With r²SCAN, we obtain for Y4CuBi [P21/m] a mean Bader charge (Y) of 1.13 e, a mean Bader charge (Cu) of -2.51 e and a mean Bader charge (Bi) of -2.00 e.